RPBE gives Cr at the Cu Σ3 (112)[1-10] symmetric tilt GB (fcc) (0.63 nm² per solute atom) (remark: only its sign in r2SCAN was checked against measurements) a Rice-Wang change in the work of separation per solute atom (negative if embrittling) (solute left where the cleavage finds it) of 0.15 eV.

r2SCAN+rVV10 predicts that one Xe atom in hydrogenated a-SiCN containing 21 atom % H (Si₄₆N₃₂C₂₆H₂₈ supercell) (at one cell's bottleneck, in a ring of 11 Si, 4 C and 7 N atoms, centred 1.66 Å from the nearest atom of the undisturbed glass, closest contact Xe to H 2.37 Å) (remark: not checked against measurements; the glass is a bond-switching model; counted from a lower form of the glass) has a barrier to permeation (highest point of the easiest path through the glass, relative to the free gas) of 3.91 eV, a barrier to diffusion (highest point of the easiest path through the glass, relative to the lowest site) of 4.28 eV and a zero-point correction to the barrier to permeation of 0.02 eV.

r²SCAN gives layered hexagonal AlN alloyed with In and Y (12.5% and 12.5% of the cation sublattice, respectively), flat layers imposed (unstressed, disorder represented by a single Al₃₆In₆Y₆N₄₈ quasirandom cell) (remark: not checked against measurements) an energy relative to the wurtzite phase of 263.6 meV per formula unit.

PBEsol predicts that the band of the Ga-O stretch of O bonded to Ga and Hf (mixed with the bend of OH bonded to Hf; the lower in wavenumber of 2 such; 2 modes per cell) at the reacting site after the step Hf-O-H* + GaMe3 → Hf-O-GaMe2* + CH4 (earlier: HfCl4 binds at O-H and loses Cl as HCl, then H2O replaces the grafted group's Cl with OH, releasing HCl (three times)) on hydroxylated α-cristobalite SiO₂(101) (single silanols, 4.9 OH/nm²) (cell area 1.6 nm²) (remark: the product may have lower forms) has a mean length of the stretching bonds of 1.926 Å.

RPBE//rev-vdW-DF2 predicts that H₂O* on CH₂CHCH₂-precovered Rh(111), 3.0 CH₂CHCH₂ nm⁻² (surface cell area 1.01 nm²) (remark: the same calculation in rev-vdW-DF2 missed its lab check on clean surfaces; it binds differently on the clean surface) has a change in adsorption energy from the clean surface (positive if weaker) of 0.12 eV.

HSE06 on r2SCAN geometries gives an O atom (bonded to 3 In; 3.89 Å from the defect) at an O vacancy holding one H (charge +1; as H on metal; the missing O was bonded to 3 In; nearest metals In at 2.0 Å, In at 2.3 Å, In at 3.4 Å, In at 3.6 Å and In at 3.8 Å) in amorphous In-Zn mixed oxide with a molar In-to-Zn ratio of 2:1 (remark: such values missed their lab check; a learned potential made the glass) a quadrupole coupling C_Q of ¹⁷O of 3.42 MHz.

HSE06 on r2SCAN geometries predicts that an In atom (bonded to 6 O; 3.91 Å from the defect) at an O vacancy (charge +2; the missing O was bonded to 4 Zn; nearest metals Zn at 1.9 Å, Zn at 2.0 Å, Zn at 2.1 Å, Zn at 2.9 Å and Zn at 3.3 Å) in amorphous In-Zn mixed oxide with a molar In-to-Zn ratio of 1:5 (remark: such values missed their lab check, which had only other elements; a learned potential made the glass; the sign means little, as η is near 1) has a quadrupole coupling C_Q of ¹¹⁵In of -106 MHz.

r²SCAN predicts that an ordered alloy with Al substituting for 1 of 16 Ge atoms in germanium (Fd-3m) (neutral Ge₁₅Al supercell, space group F-43m, uniaxial tension along [111], all other stress components relaxed) has a strain energy (at 1% tensile strain) of 0.9 meV/atom, a strain energy (at 2.5% tensile strain) of 5.6 meV/atom, a strain energy (at 5% tensile strain) of 22.0 meV/atom, a strain energy (at 7.5% tensile strain) of 48.1 meV/atom, a strain energy (at 10% tensile strain) of 82.6 meV/atom and a strain energy (at 12.5% tensile strain) of 124.3 meV/atom.